Calculated properties

alpha-Al2O3 (space group R-3c), C on Al's site next to Ca on Al's site, charge +1, spin 1/2, about C1 symmetry, nucleus: O with 4 Al at 1.87 to 2.04 Å, 2.74 Å from the atom with the most spin by DFT-HSE06 (remark: a lower, rearranged state exists) → site-projected net spin of p character (PAW sphere) 0.026 electrons